DFT results

Compound  Symmetry  System  Method  Remark  Result
Ga₂O₃ in the amorphous state  -  one triplet O2 molecule, closest guest–host pair O···Ga at 2.16 Å, in one cell's bottleneck centred 1.44 Å from the nearest atom of the glass without the guest  PBE0-D3(BJ) on r2SCAN+rVV10 geometries  not checked against measurements; a learned potential made the glass; bonds of the glass change; the search can miss sites where the gas takes an electron or reacts; the gas only turns or shifts at the saddle; the gas is partly an ion, which semilocal DFT favours; some of the gas's spin passes to the glass; the barrier is only a lower bound for its path; a lower path may be missing  barrier to permeation (highest point of the easiest path through the glass, relative to the free gas) 3.98 eV; barrier to diffusion (highest point of the easiest path through the glass, relative to the lowest site) 3.80 eV
interstitial Cl in amorphous In-Ga-Zn oxide (In:Ga:Zn = 1:4:1)  -  at a site where it rests at charge -1 as a chloride ion, with Cl bonded to Zn at 2.24 Å, Zn at 2.50 Å, Fermi level at the conduction band minimum, against ½Cl2  DFT-r2SCAN  a learned potential made the glass; not checked against measurements; one site in one model  formation energy (charge -1) -1.78 eV
α-cristobalite SiO2(101) with 4.9 single silanols per nm²  -  surface O atom (bonded to Si, and to Al of the adsorbate; 0.4 Å below the adsorbate-free surface's top heavy atom) beside the adsorbed product of the step O-AlEt2* → O-AlHEt* + CH2=CH2 (earlier: AlEt3 monomer binds at O-H and loses Et as C2H6), coverage 0.61 per nm²  r2SCAN on r2SCAN+rVV10 geometries  the product may have lower forms  Bader charge of O (ground state) -1.63 e; Bader charge of O (with the core hole, counting its charge) -0.90 e
scandium-doped ZrO₂ in the polar Pca2_1 phase, Sc on 12.5% of cation sites with compensating V_O on 3.12% of O sites  -  (111) film, 0% biaxial strain, Zr₂₈Sc₄O₆₂ SQS cell, homogeneous polarization switching with polar and spacer layers interchanged  r2SCAN+rVV10  the polar phase is strongly distorted  volume per cation site (at the transition state) 33.80 Å³; calculated band gap (at the transition state) 4.12 eV
clean Ru(0001)  -  surface Ru atom (bonded to 9 Ru, and to 2 C of the adsorbate; 0.1 Å above the adsorbate-free surface's top heavy atom; one of 2 alike) beside intact adsorbed RuCp2, areal coverage of 0.99 per square nanometer  r2SCAN on r2SCAN+rVV10 geometries  partly dissociated, with a bond stretched by over 18%  Bader charge of Ru (ground state) 0.07 e; Bader charge of Ru (with the core hole, counting its charge) -0.22 e
cubic Y₂O₃  Ia3̄, #206  Ge on the Y site, Y site with O coordination number 6 and average bond distance 2.28 Å, supercell moment 1 μB for charge 0, 0 μB for charge -1  DD-r2SCAN  one charge is never the lowest (negative U); such values missed their lab check  vertical emission energy if radiative (electron capture at charge 0) 1.19 eV; vertical photoionization energy (electron release from charge -1) 4.43 eV
4-atom cobalt cluster supported on the bare (101̄0) surface of wurtzite ZnO  -  -  r2SCAN+rVV10  this method missed its lab check; reactions weren't searched for, so a lower one may exist  energy of a form that breaks surface bonds, relative to the lowest intact form -0.54 eV
adsorbate-free AlN(112̄0)  -  reaction CBr4(g) → CBr3* + Br* (dissociative adsorption; CBr3 goes to the N atom and Br to the Al atom) at two bonded surface atoms (bare Al and bare N), computational cell spanning 1.07 nm^2  r2SCAN+rVV10  -  change in the cell's outward dipole (after the step, with any gaseous product gone, from the surface before the step) -0.05 e Å
gas-phase abstraction Al(CH₃CH(CH₃)O)(CH₃)₂ + H → Al(CH₃C(CH₃)O)(CH₃)₂ + H₂  -  -  ωB97X-D3(BJ)  -  activation entropy at 298 K and 1 bar (from separated reactants, doublet path) -112.1 J/(mol K); zero-point contribution to the activation enthalpy (from separated reactants, doublet path) -0.9 kJ/mol
4H-SiC  P6₃mc, #186  complex formed by S on the C site and a C self-interstitial, 4H polytype, charge +1, spin 1/2, on the hexagonal site of C, about C1 symmetry, nucleus: Si with 4 C at 1.73 to 1.89 Å, 1.73 Å from the atom with the most spin  DD-PBE0 on HSE06 geometries  the isotropic part lacks core polarization  isotropic ²⁹Si hyperfine coupling a 24.5 MHz; axial ²⁹Si hyperfine coupling b (A∥ = a + 2b) 1.14 MHz
amorphous Ga-Zn mixed oxide with a molar Ga-to-Zn ratio of 2:1  -  O atom (bonded to 1 Ga and 3 Zn at 1.84 to 2.10 Å), sample 6, generated by quenching, no defect introduced  DFT-r2SCAN  such values missed their lab check; a learned potential made the glass  quadrupole coupling C_Q of ¹⁷O -2.64 MHz; field-gradient asymmetry η 0.16
Ga on Hf's site near the interface of amorphous HfO2 on amorphous InGaZnO4  -  5.9 Å into the amorphous HfO2 from interface 2, at a site bonded to 7 O  HISS  one site in one model; a metastable level in HSE06; involves a charge at which the stack's own anions bond to each other; the same calculation in HSE06 missed its lab check  transition level above valence band of amorphous InGaZnO4 (+1/0) 2.64 eV